First-principles data

r²SCAN molecular dynamics gives a recoiling N atom in BN in F-43m (bonded to 4 B, 184-atom cell at 0 K, kicked about 3° off [100], 52° from pointing at a bonded neighbour, on a line that passes 0.2 Å from the N atom 3.6 Å ahead, one trajectory after a recoil of 29.7 eV) a time at which the potential energy reaches its maximum of 65.5 fs, a distance of the primary knock-on atom (PKA) from its initial position when the potential energy is highest of 3.16 Å, a closest approach between any two boron atoms in the cell of 2.25 Å, a d_min(B–N) reached in the cell of 1.20 Å and a closest approach between any two nitrogen atoms in the cell of 1.18 Å.